Compound; System; Functional; Remark; Segregation energy from its most stable site in bulk Mo (negative if bound) (most stable site) [eV]
Sc solute at the Σ9 (221)[1-10] STGB in bcc Mo; areal solute density 1.12 atoms/nm²; DFT-PBEsol; the same calculation in r2SCAN missed its lab check; -1.18